We ran PBEsol on HSE06 geometries on the S-H pair (S(C)–H(i)) in C (space group Fd-3m) (charge 0, spin 1/2, about Cs symmetry, nucleus: C with 4 C at 1.52 to 1.57 Å, 2.48 Å from the atom with the most spin, mean of 2 alike) and found that its A_iso(¹³C) is 62.0 MHz, its anisotropic ¹³C HFC A_aniso (A∥ = A_iso + 2A_aniso) is 0.85 MHz and its atomic spin population (Voronoi partitioning) is 0.026 electrons.